{"formula": "zinc-blende GaAs", "sg": "F-43m", "case": "B on Ga's site next to a vacancy of Ga, charge 0, spin 3/2, about Cs symmetry, nucleus: As with 3 Ga at 2.46 Å, 3.89 Å from the atom with the most spin, mean of 2 alike", "xc": "DD-PBE0 on HSE06 geometries", "remark": "the ground state is unsure; the isotropic part lacks core polarization", "isotropic ⁷⁵As hyperfine coupling a [MHz]": 127, "axial ⁷⁵As hyperfine coupling b (A∥ = a + 2b) [MHz]": 31.2}